Formula & Case & Theory & Lowest q = 0 optical phonon frequency ν_opt (minus sign if imaginary) [1/cm] & Electron-phonon coupling constant λ & Electronic mean free path at T = 300 K [nm] \\
\hline
fluorite-type nickel disilicide & -2.25% biaxial strain in (110), no Poisson relaxation & PBEsol & 329.0 & 0.277 & 13.77 \\